Relaxed structures from a DFT study of O on C's site at the coherent twin boundary on (111) in C (Fd-3m)

They can include metastable forms and reference structures, such as a clean host or a free molecule. Learned potentials proposed many of the starting structures, and made any amorphous part.

A guest at one site (C431O), relaxed in r2SCAN:
432
Lattice="7.5515 -4.3599 0 0 8.7197 0 0 0 37.0507" pbc="T T T"
C 6.293 -2.181 1.502
C 0.001 0 1.502
C 2.518 0 1.502
C 5.034 0 1.499
C 1.259 2.179 1.503
C 3.776 2.179 1.502
C 6.294 2.18 1.501
C 0 4.36 1.502
C 2.518 4.359 1.502
C 5.035 4.359 1.502
C 1.259 6.539 1.502
C 3.776 6.538 1.501
C 1.259 -0.727 2.016
C 3.776 -0.728 2.013
C 6.291 -0.726 2.012
C 0.001 1.452 2.016
C 2.518 1.453 2.017
C 5.036 1.453 2.013
C 1.259 3.633 2.016
C 3.776 3.632 2.016
C 6.295 3.633 2.015
C 0.001 5.813 2.016
C 2.518 5.811 2.015
C 5.035 5.812 2.016
C 6.29 -0.725 3.549
C 1.26 -0.727 3.557
C 3.777 -0.73 3.551
C -0.001 1.454 3.557
C 2.518 1.452 3.558
C 5.038 1.453 3.551
C 1.258 3.633 3.557
C 3.776 3.632 3.557
C 6.296 3.634 3.554
C 0.002 5.813 3.557
C 2.518 5.809 3.554
C 5.035 5.811 3.557
C 6.294 -3.635 4.071
C 5.034 -1.455 4.067
C 7.543 -1.449 4.06
C 1.26 0.728 4.075
C 3.781 0.723 4.062
C 6.294 0.728 4.067
C 2.517 2.904 4.075
C 5.04 2.907 4.064
C 1.26 5.086 4.071
C 3.777 5.083 4.071
C 0.003 7.267 4.071
C 2.519 7.261 4.064
C 5.034 -1.459 5.609
C 7.537 -1.445 5.59
C 1.26 0.728 5.621
C 3.789 0.719 5.595
C 6.297 0.729 5.609
C 2.516 2.904 5.621
C 5.046 2.907 5.599
C 1.26 5.086 5.615
C 3.777 5.08 5.614
C 6.294 5.085 5.615
C 0.006 7.268 5.614
C 2.522 7.256 5.599
C 6.285 -2.182 6.125
C 0.004 0.002 6.131
C 2.532 -0.017 6.101
C 5.044 -0.006 6.123
C 7.549 0.007 6.125
C 1.234 2.194 6.125
C 3.798 2.175 6.101
C 6.301 2.182 6.125
C 2.517 4.355 6.131
C 5.035 4.354 6.127
C 1.264 6.541 6.127
C 3.778 6.531 6.125
C 2.594 -0.043 7.617
C 3.851 2.135 7.617
C 1.032 2.311 7.593
C 6.262 -2.187 7.674
C 0.01 0.016 7.672
C 5.052 -0.011 7.668
C 7.542 0.03 7.674
C 6.312 2.188 7.671
C 2.508 4.343 7.672
C 5.03 4.34 7.672
C 3.778 6.518 7.671
C 1.273 6.553 7.672
O 2.759 1.313 8.014
C 7.528 -2.89 8.189
C 3.8 -0.756 8.184
C 1.285 -0.689 8.194
C 6.291 -0.726 8.192
C 5.072 1.447 8.184
C 1.233 3.645 8.189
C 3.756 3.592 8.194
C 6.299 3.635 8.192
C 0.005 5.836 8.192
C 2.518 5.806 8.192
C 5.017 5.797 8.192
C 7.547 -2.899 9.763
C 1.265 -0.71 9.764
C 3.771 -0.722 9.762
C 6.288 -0.724 9.762
C 5.028 1.454 9.762
C 7.549 1.462 9.762
C 1.25 3.633 9.763
C 3.764 3.619 9.764
C 6.291 3.636 9.761
C 2.514 5.814 9.761
C 5.026 5.811 9.762
C 2.503 1.461 10.039
C 7.549 -4.353 10.277
C 6.288 -2.178 10.281
C 2.514 0.005 10.312
C 5.03 0.002 10.278
C 7.547 0.003 10.281
C 1.247 2.186 10.304
C 3.77 2.18 10.312
C 6.288 2.184 10.282
C 2.51 4.358 10.277
C 5.027 4.357 10.279
C 1.258 6.547 10.279
C 3.77 6.542 10.282
C 7.547 -4.357 11.823
C 6.286 -2.177 11.826
C 5.03 0.002 11.825
C 7.545 0.004 11.826
C 6.29 2.184 11.826
C 2.512 4.362 11.823
C 5.03 4.361 11.825
C 1.255 6.543 11.825
C 3.771 6.541 11.826
C 2.515 -0.016 11.852
C 1.236 2.193 11.85
C 3.788 2.19 11.852
C 6.288 -3.63 12.337
C 5.029 -1.451 12.339
C 1.25 0.728 12.349
C 6.288 0.73 12.339
C 2.512 2.913 12.349
C 7.548 2.909 12.338
C 1.253 5.089 12.337
C 3.771 5.088 12.338
C 7.538 -1.446 12.353
C 3.776 0.727 12.35
C 5.037 2.913 12.353
C 2.513 7.261 12.353
C 6.288 -3.631 13.881
C 5.029 -1.451 13.882
C 7.542 -1.448 13.889
C 1.252 0.728 13.886
C 3.774 0.728 13.887
C 6.288 0.73 13.882
C 2.513 2.911 13.886
C 5.035 2.912 13.889
C 7.548 2.909 13.882
C 1.254 5.089 13.881
C 3.772 5.088 13.882
C 2.513 7.263 13.889
C 5.03 -2.905 14.395
C 7.545 -2.904 14.398
C 3.772 -0.726 14.399
C 6.286 -0.723 14.399
C 2.513 1.456 14.397
C 5.032 1.456 14.399
C 7.547 1.456 14.395
C 1.253 3.637 14.398
C 3.773 3.636 14.399
C 6.291 3.637 14.399
C 2.513 5.813 14.399
C 1.254 7.994 14.399
C 5.03 -2.905 15.937
C 7.547 -2.904 15.938
C 3.772 -0.725 15.939
C 6.287 -0.724 15.939
C 2.513 1.455 15.937
C 5.031 1.456 15.939
C 7.548 1.455 15.937
C 1.254 3.636 15.938
C 3.772 3.636 15.938
C 6.291 3.636 15.939
C 2.513 5.813 15.939
C 1.254 7.994 15.938
C 7.548 -4.358 16.452
C 6.288 -2.178 16.451
C 2.513 0.002 16.451
C 5.03 0.002 16.452
C 7.547 0.002 16.451
C 1.254 2.182 16.451
C 3.772 2.182 16.451
C 6.29 2.182 16.451
C 2.513 4.361 16.452
C 5.031 4.362 16.451
C 1.255 6.541 16.451
C 3.772 6.541 16.451
C 7.548 -4.358 17.992
C 3.772 -2.178 17.991
C 6.289 -2.178 17.991
C 2.514 0.002 17.991
C 5.03 0.002 17.992
C 7.548 0.002 17.991
C 1.255 2.182 17.991
C 3.772 2.182 17.991
C 6.29 2.182 17.991
C 2.514 4.361 17.992
C 5.031 4.362 17.991
C 1.255 6.541 17.991
C 6.289 -3.631 18.505
C 2.514 -1.452 18.504
C 5.031 -1.452 18.505
C 7.548 -1.451 18.504
C 1.255 0.729 18.505
C 3.772 0.728 18.505
C 6.289 0.729 18.505
C 2.514 2.908 18.505
C 5.031 2.908 18.504
C 7.548 2.908 18.505
C 1.255 5.088 18.505
C 3.772 5.088 18.505
C 6.29 -3.632 20.045
C 2.514 -1.452 20.044
C 5.031 -1.452 20.045
C 7.548 -1.452 20.044
C 1.255 0.728 20.045
C 3.772 0.728 20.045
C 6.29 0.728 20.045
C 2.514 2.908 20.045
C 5.031 2.908 20.044
C 7.548 2.908 20.045
C 1.255 5.088 20.045
C 3.773 5.088 20.045
C 5.031 -2.905 20.558
C 7.548 -2.905 20.558
C 1.256 -0.725 20.558
C 3.773 -0.725 20.558
C 6.29 -0.725 20.558
C 2.514 1.455 20.558
C 5.031 1.455 20.558
C 7.548 1.455 20.558
C 1.255 3.635 20.558
C 3.773 3.635 20.558
C 6.29 3.635 20.558
C 2.514 5.815 20.558
C 5.032 -2.905 22.098
C 7.549 -2.905 22.098
C 1.256 -0.725 22.098
C 3.773 -0.725 22.098
C 6.29 -0.725 22.098
C 2.514 1.455 22.098
C 5.032 1.455 22.098
C 7.549 1.455 22.098
C 1.256 3.635 22.098
C 3.773 3.635 22.098
C 6.29 3.635 22.098
C 2.514 5.814 22.098
C 7.549 -4.359 22.611
C 3.773 -2.179 22.611
C 6.29 -2.179 22.611
C 2.514 0.001 22.611
C 5.032 0.001 22.611
C 7.549 0.001 22.611
C 1.256 2.181 22.611
C 3.773 2.181 22.611
C 6.29 2.181 22.611
C 2.514 4.361 22.611
C 5.032 4.361 22.611
C 1.256 6.541 22.611
C 7.549 -4.359 24.151
C 3.773 -2.179 24.151
C 6.291 -2.179 24.151
C 2.515 0.001 24.151
C 5.032 0.001 24.151
C 7.549 0.001 24.151
C 1.256 2.181 24.151
C 3.773 2.181 24.151
C 6.291 2.181 24.151
C 2.515 4.361 24.151
C 5.032 4.361 24.151
C 1.256 6.541 24.151
C 6.291 -3.632 24.664
C 2.515 -1.452 24.664
C 5.032 -1.452 24.664
C 7.549 -1.452 24.664
C 1.256 0.728 24.664
C 3.773 0.728 24.664
C 6.291 0.728 24.664
C 2.515 2.908 24.664
C 5.032 2.908 24.664
C 7.549 2.908 24.664
C 1.256 5.088 24.664
C 3.773 5.088 24.664
C 6.291 -3.632 26.203
C 2.515 -1.452 26.203
C 5.032 -1.452 26.203
C 7.55 -1.452 26.203
C 1.257 0.728 26.203
C 3.774 0.728 26.203
C 6.291 0.728 26.203
C 2.515 2.907 26.203
C 5.032 2.907 26.203
C 7.55 2.907 26.203
C 1.257 5.087 26.203
C 3.774 5.087 26.203
C 5.032 -2.906 26.72
C 7.55 -2.906 26.72
C 1.257 -0.726 26.72
C 3.774 -0.726 26.72
C 6.291 -0.726 26.72
C 2.515 1.454 26.72
C 5.032 1.454 26.72
C 7.55 1.454 26.72
C 1.257 3.634 26.72
C 3.774 3.634 26.72
C 6.291 3.634 26.72
C 2.515 5.814 26.72
C 5.033 -2.906 28.284
C 7.55 -2.906 28.284
C 1.257 -0.726 28.284
C 3.774 -0.726 28.284
C 6.291 -0.726 28.284
C 2.516 1.454 28.284
C 5.033 1.454 28.284
C 7.55 1.454 28.284
C 1.257 3.634 28.284
C 3.774 3.634 28.284
C 6.291 3.634 28.284
C 2.516 5.814 28.284
C 6.291 -3.633 28.801
C 2.516 -1.453 28.801
C 5.033 -1.453 28.801
C 7.55 -1.453 28.801
C 1.257 0.727 28.801
C 3.774 0.727 28.801
C 6.292 0.727 28.801
C 2.516 2.907 28.801
C 5.033 2.907 28.801
C 7.55 2.907 28.801
C 1.257 5.087 28.801
C 3.774 5.087 28.801
C 6.292 -3.633 30.339
C 2.516 -1.453 30.339
C 5.033 -1.453 30.339
C 7.55 -1.453 30.339
C 1.257 0.727 30.339
C 3.775 0.727 30.339
C 6.292 0.727 30.339
C 2.516 2.907 30.339
C 5.033 2.907 30.339
C 7.55 2.907 30.339
C 1.257 5.087 30.339
C 3.775 5.087 30.339
C 7.55 -4.36 30.853
C 3.775 -2.18 30.853
C 6.292 -2.18 30.853
C 2.516 0 30.853
C 5.033 0 30.853
C 7.551 0 30.853
C 1.258 2.18 30.853
C 3.775 2.18 30.853
C 6.292 2.18 30.853
C 2.516 4.36 30.853
C 5.033 4.36 30.853
C 1.258 6.54 30.853
C 3.775 -2.18 32.393
C 6.292 -2.18 32.393
C -0.001 0 32.393
C 2.516 0 32.393
C 5.034 0 32.393
C 1.258 2.18 32.393
C 3.775 2.18 32.393
C 6.292 2.18 32.393
C -0.001 4.36 32.393
C 2.516 4.36 32.393
C 5.034 4.36 32.393
C 1.258 6.54 32.393
C 5.034 -2.907 32.906
C 1.258 -0.727 32.906
C 3.775 -0.727 32.906
C 6.292 -0.727 32.906
C -0.001 1.453 32.906
C 2.517 1.453 32.906
C 5.034 1.453 32.906
C 1.258 3.633 32.906
C 3.775 3.633 32.906
C 6.292 3.633 32.906
C -0.001 5.813 32.906
C 2.517 5.813 32.906
C 5.034 -2.907 34.446
C 1.258 -0.727 34.446
C 3.775 -0.727 34.446
C 6.293 -0.727 34.446
C 0 1.453 34.446
C 2.517 1.453 34.446
C 5.034 1.453 34.446
C 1.258 3.633 34.446
C 3.775 3.633 34.446
C 6.293 3.633 34.446
C 0 5.813 34.446
C 2.517 5.813 34.446
C 6.293 -3.633 34.959
C 2.517 -1.453 34.959
C 5.034 -1.454 34.959
C 1.258 0.727 34.959
C 3.775 0.727 34.959
C 6.293 0.727 34.959
C 0 2.906 34.959
C 2.517 2.906 34.959
C 5.034 2.906 34.959
C 1.258 5.086 34.959
C 3.776 5.086 34.959
C 0 7.266 34.959
C 6.293 -3.634 36.499
C 2.517 -1.454 36.499
C 5.034 -1.454 36.499
C 1.259 0.726 36.499
C 3.776 0.727 36.499
C 6.293 0.726 36.499
C 0 2.906 36.5
C 2.517 2.906 36.499
C 5.035 2.906 36.499
C 1.259 5.086 36.499
C 3.776 5.086 36.499
C 0 7.266 36.499
C 3.776 -2.181 37.012
C 6.293 -2.181 37.013
C 0.001 0 37.012
C 2.517 0 37.013
C 5.034 0 37.011
C 1.259 2.18 37.013
C 3.776 2.18 37.013
C 6.294 2.18 37.012
C 0 4.36 37.013
C 2.517 4.359 37.012
C 5.035 4.359 37.013
C 1.259 6.54 37.013

A guest at one site (C431O), relaxed in r2SCAN:
432
Lattice="7.5515 -4.3599 0 0 8.7197 0 0 0 37.0507" pbc="T T T"
C 3.775 -2.162 1.512
C 6.292 -2.163 1.51
C 0.002 0.017 1.508
C 2.517 0.017 1.511
C 5.032 0.017 1.508
C 7.551 0.017 1.509
C 1.259 2.197 1.511
C 3.775 2.197 1.511
C 6.293 2.197 1.51
C 2.517 4.378 1.511
C 5.035 4.377 1.509
C 1.259 6.557 1.512
C 5.034 -2.889 2.024
C 1.26 -0.708 2.026
C 3.774 -0.708 2.026
C 6.289 -0.708 2.02
C 0.001 1.47 2.024
C 2.517 1.47 2.027
C 5.033 1.47 2.024
C 1.259 3.651 2.023
C 3.775 3.651 2.023
C 6.296 3.652 2.02
C 0 5.83 2.024
C 2.517 5.832 2.026
C 5.034 -2.888 3.564
C 1.26 -0.706 3.57
C 3.774 -0.706 3.57
C 6.287 -0.706 3.557
C 0 1.473 3.565
C 2.517 1.472 3.571
C 5.034 1.473 3.565
C 1.257 3.653 3.563
C 3.776 3.653 3.563
C 6.298 3.654 3.557
C 0 5.832 3.564
C 2.517 5.834 3.57
C 6.295 -3.614 4.076
C 2.517 -1.428 4.09
C 5.031 -1.434 4.078
C 7.542 -1.429 4.065
C 1.261 0.746 4.088
C 3.773 0.746 4.088
C 6.29 0.746 4.076
C 2.517 2.926 4.081
C 5.043 2.931 4.065
C 1.258 5.106 4.079
C 3.775 5.106 4.079
C 0.003 7.286 4.078
C 6.294 -3.613 5.617
C 2.517 -1.429 5.641
C 5.029 -1.436 5.619
C 7.535 -1.425 5.592
C 6.291 0.747 5.617
C 1.257 0.752 5.64
C 3.777 0.752 5.64
C 2.517 2.927 5.624
C 5.05 2.935 5.592
C 1.258 5.104 5.619
C 3.776 5.104 5.619
C 0.005 7.284 5.619
C 3.774 -2.166 6.139
C 6.284 -2.161 6.128
C 0.002 0.015 6.139
C 5.032 0.015 6.139
C 7.545 0.022 6.128
C 1.237 2.213 6.125
C 3.796 2.213 6.125
C 6.301 2.199 6.128
C 2.517 4.374 6.133
C 5.04 4.382 6.128
C 1.259 6.554 6.139
C 2.517 0.04 6.179
C 1.041 2.32 7.581
C 3.993 2.32 7.581
C 6.264 -2.168 7.674
C 0.006 0.011 7.677
C 5.028 0.011 7.677
C 7.537 0.032 7.674
C 6.321 2.192 7.674
C 2.517 4.359 7.669
C 5.049 4.392 7.674
C 1.256 6.528 7.68
C 3.778 6.528 7.68
C 2.517 -0.08 7.75
C 5.031 -2.898 8.192
C 7.528 -2.886 8.179
C 3.784 -0.759 8.212
C 6.285 -0.715 8.193
C 5.057 1.474 8.179
C 1.241 3.648 8.18
C 3.792 3.648 8.18
C 6.301 3.644 8.193
C 0.003 5.821 8.192
C 2.517 5.804 8.194
C 1.249 7.96 8.212
O 2.517 1.18 8.412
C 1.26 3.61 9.748
C 3.773 3.61 9.748
C 7.55 -2.917 9.751
C 3.783 -0.758 9.777
C 6.292 -0.739 9.759
C 2.517 1.358 9.821
C 5.036 1.443 9.751
C 6.294 3.621 9.759
C -0.001 5.797 9.761
C 2.517 5.794 9.761
C 5.034 5.797 9.76
C 1.251 7.962 9.777
C 6.293 -2.195 10.277
C 2.517 -0.056 10.327
C 5.037 -0.015 10.278
C 1.257 2.149 10.265
C 3.776 2.149 10.265
C 6.293 2.165 10.277
C 0.001 4.339 10.275
C 2.517 4.338 10.269
C 5.033 4.339 10.275
C 7.548 4.345 10.278
C 1.255 6.515 10.286
C 3.778 6.515 10.286
C 6.293 -2.198 11.817
C 2.517 -0.037 11.845
C 5.036 -0.017 11.82
C 1.26 2.157 11.815
C 3.774 2.157 11.815
C 6.292 2.162 11.817
C 0.001 4.339 11.817
C 2.517 4.338 11.814
C 5.033 4.339 11.817
C 7.55 4.342 11.82
C 1.257 6.516 11.825
C 3.776 6.516 11.825
C 5.035 -1.473 12.334
C 1.257 0.704 12.338
C 3.777 0.704 12.338
C 6.294 0.708 12.332
C 0 2.886 12.33
C 2.517 2.885 12.329
C 5.033 2.886 12.33
C 7.55 2.887 12.334
C 1.258 5.064 12.333
C 3.776 5.064 12.333
C 6.292 5.068 12.332
C 2.517 7.237 12.348
C 5.035 -1.472 13.875
C 1.257 0.708 13.877
C 3.777 0.708 13.877
C 6.293 0.709 13.874
C 0.001 2.888 13.873
C 2.517 2.887 13.873
C 5.033 2.888 13.873
C 7.551 2.888 13.875
C 1.259 5.066 13.875
C 3.775 5.066 13.875
C 6.292 5.068 13.874
C 2.517 7.243 13.882
C 7.551 -2.924 14.389
C 3.776 -0.746 14.391
C 6.293 -0.745 14.388
C 2.517 1.435 14.389
C 5.035 1.435 14.389
C 1.258 3.614 14.388
C 3.775 3.614 14.388
C 6.292 3.615 14.388
C 0 5.795 14.388
C 2.517 5.792 14.392
C 5.034 5.795 14.388
C 1.258 7.974 14.391
C 3.776 -0.743 15.931
C 6.293 -0.743 15.929
C -0.001 1.437 15.93
C 2.517 1.437 15.93
C 5.035 1.437 15.93
C 1.258 3.616 15.93
C 3.775 3.616 15.93
C 6.292 3.617 15.929
C 0 5.797 15.93
C 2.517 5.795 15.932
C 5.034 5.797 15.93
C 1.258 7.977 15.931
C 6.293 -2.195 16.444
C 2.517 -0.016 16.444
C 5.034 -0.015 16.444
C 1.258 2.164 16.444
C 3.776 2.164 16.444
C 6.293 2.165 16.444
C 0 4.344 16.443
C 2.517 4.343 16.444
C 5.034 4.344 16.443
C 1.258 6.524 16.444
C 3.776 6.524 16.444
C -0.001 8.704 16.444
C 6.293 -2.193 17.985
C 2.517 -0.013 17.985
C 5.034 -0.013 17.985
C 1.258 2.167 17.985
C 3.776 2.167 17.985
C 6.293 2.167 17.985
C 0 4.346 17.985
C 2.517 4.346 17.985
C 5.034 4.346 17.985
C 1.258 6.526 17.985
C 3.776 6.526 17.985
C -0.001 8.706 17.985
C 5.034 -1.466 18.499
C 1.258 0.714 18.498
C 3.776 0.714 18.498
C 6.293 0.714 18.498
C 0 2.894 18.498
C 2.517 2.894 18.499
C 5.034 2.894 18.498
C 1.258 5.074 18.499
C 3.775 5.074 18.499
C 6.292 5.074 18.498
C 0 7.254 18.499
C 2.517 7.254 18.499
C 5.034 -1.464 20.04
C 1.258 0.716 20.04
C 3.776 0.716 20.04
C 6.293 0.716 20.04
C 0 2.896 20.04
C 2.517 2.896 20.04
C 5.034 2.896 20.04
C 1.258 5.076 20.04
C 3.775 5.076 20.04
C 6.293 5.076 20.04
C 0 7.256 20.04
C 2.517 7.256 20.04
C 3.775 -0.736 20.553
C 6.293 -0.736 20.553
C 0 1.444 20.553
C 2.517 1.444 20.553
C 5.034 1.444 20.553
C 1.258 3.623 20.553
C 3.775 3.623 20.553
C 6.293 3.624 20.553
C 0 5.803 20.553
C 2.517 5.803 20.553
C 5.034 5.803 20.553
C 1.258 7.983 20.553
C 3.775 -0.734 22.094
C 6.293 -0.734 22.094
C 0 1.446 22.094
C 2.517 1.446 22.094
C 5.034 1.446 22.094
C 1.258 3.626 22.094
C 3.775 3.626 22.094
C 6.293 3.626 22.094
C 0 5.806 22.094
C 2.517 5.806 22.094
C 5.034 5.806 22.094
C 1.258 7.986 22.094
C 6.293 -2.187 22.608
C 2.517 -0.007 22.608
C 5.034 -0.007 22.608
C 1.258 2.173 22.608
C 3.775 2.173 22.608
C 6.293 2.173 22.608
C 0 4.353 22.608
C 2.517 4.353 22.608
C 5.034 4.353 22.608
C 1.258 6.533 22.608
C 3.775 6.533 22.608
C 0 8.713 22.608
C 6.293 -2.184 24.149
C 2.517 -0.004 24.149
C 5.034 -0.004 24.149
C 1.258 2.176 24.149
C 3.775 2.176 24.149
C 6.293 2.176 24.149
C 0 4.355 24.149
C 2.517 4.355 24.149
C 5.034 4.355 24.149
C 1.258 6.535 24.149
C 3.775 6.535 24.149
C 0 8.715 24.149
C 5.034 -1.457 24.663
C 1.258 0.723 24.663
C 3.775 0.723 24.663
C 6.293 0.723 24.663
C 0 2.903 24.663
C 2.517 2.903 24.663
C 5.034 2.903 24.663
C 1.258 5.083 24.663
C 3.775 5.083 24.663
C 6.293 5.083 24.663
C 0 7.263 24.663
C 2.517 7.263 24.663
C 5.034 -1.455 26.202
C 1.258 0.725 26.202
C 3.775 0.725 26.202
C 6.293 0.725 26.202
C 0 2.905 26.202
C 2.517 2.905 26.202
C 5.034 2.905 26.202
C 1.258 5.085 26.202
C 3.775 5.085 26.202
C 6.293 5.085 26.202
C 0 7.265 26.202
C 2.517 7.265 26.202
C 3.775 -0.727 26.72
C 6.293 -0.727 26.72
C 0 1.453 26.72
C 2.517 1.453 26.72
C 5.034 1.453 26.72
C 1.258 3.633 26.72
C 3.775 3.633 26.72
C 6.293 3.633 26.72
C 0 5.812 26.72
C 2.517 5.812 26.72
C 5.034 5.812 26.72
C 1.258 7.992 26.72
C 5.034 -2.905 28.285
C 1.258 -0.725 28.285
C 3.775 -0.725 28.285
C 6.293 -0.725 28.285
C 0 1.455 28.285
C 2.517 1.455 28.285
C 5.034 1.455 28.285
C 1.258 3.635 28.285
C 3.775 3.635 28.285
C 6.293 3.635 28.285
C 0 5.815 28.285
C 2.517 5.815 28.285
C 6.293 -3.631 28.802
C 2.517 -1.451 28.802
C 5.034 -1.451 28.802
C 1.258 0.729 28.802
C 3.775 0.729 28.802
C 6.293 0.729 28.802
C 0 2.909 28.802
C 2.517 2.909 28.802
C 5.034 2.909 28.802
C 1.258 5.089 28.802
C 3.775 5.089 28.802
C 0 7.269 28.802
C 6.293 -3.628 30.342
C 2.517 -1.448 30.342
C 5.034 -1.448 30.342
C 1.258 0.732 30.342
C 3.775 0.732 30.342
C 6.293 0.732 30.342
C 0 2.912 30.342
C 2.517 2.912 30.342
C 5.034 2.912 30.342
C 1.258 5.091 30.342
C 3.775 5.091 30.342
C 0 7.271 30.342
C 3.775 -2.174 30.856
C 6.293 -2.174 30.856
C 0 0.006 30.856
C 2.517 0.006 30.856
C 5.034 0.006 30.856
C 1.258 2.186 30.856
C 3.775 2.186 30.856
C 6.293 2.186 30.856
C 0 4.366 30.856
C 2.517 4.366 30.856
C 5.034 4.366 30.856
C 1.258 6.545 30.856
C 3.775 -2.172 32.397
C 6.293 -2.172 32.397
C 0 0.008 32.397
C 2.517 0.008 32.397
C 5.034 0.008 32.397
C 1.258 2.188 32.397
C 3.775 2.188 32.397
C 6.293 2.188 32.397
C 0 4.368 32.397
C 2.517 4.368 32.397
C 5.034 4.368 32.397
C 1.258 6.548 32.397
C 5.034 -2.898 32.91
C 1.258 -0.718 32.91
C 3.775 -0.718 32.91
C 6.293 -0.718 32.91
C 0 1.462 32.91
C 2.517 1.462 32.91
C 5.034 1.462 32.91
C 1.258 3.642 32.91
C 3.775 3.642 32.91
C 6.293 3.642 32.91
C 0 5.822 32.91
C 2.517 5.822 32.91
C 5.034 -2.896 34.451
C 1.258 -0.716 34.451
C 3.775 -0.716 34.451
C 6.293 -0.716 34.451
C 0 1.464 34.451
C 2.517 1.464 34.451
C 5.034 1.464 34.451
C 1.258 3.644 34.451
C 3.775 3.644 34.451
C 6.293 3.644 34.451
C 0 5.824 34.451
C 2.517 5.824 34.451
C 6.293 -3.622 34.965
C 2.517 -1.442 34.965
C 5.034 -1.442 34.965
C 1.259 0.738 34.965
C 3.775 0.738 34.965
C 6.292 0.738 34.965
C 0 2.918 34.965
C 2.517 2.918 34.965
C 5.034 2.918 34.965
C 1.258 5.098 34.965
C 3.775 5.098 34.965
C 0 7.278 34.965
C 6.293 -3.619 36.506
C 2.517 -1.439 36.507
C 5.034 -1.439 36.506
C 1.259 0.741 36.506
C 3.775 0.741 36.506
C 6.292 0.741 36.506
C 0 2.92 36.506
C 2.517 2.921 36.507
C 5.034 2.92 36.506
C 1.258 5.101 36.506
C 3.775 5.101 36.506
C 0 7.28 36.506
C 3.775 -2.165 37.02
C 6.293 -2.166 37.02
C 0.001 0.015 37.019
C 2.517 0.015 37.02
C 5.033 0.015 37.019
C 1.259 2.194 37.02
C 3.775 2.194 37.02
C 6.293 2.194 37.02
C 0 4.375 37.019
C 2.517 4.375 37.02
C 5.034 4.375 37.019
C 1.259 6.555 37.02
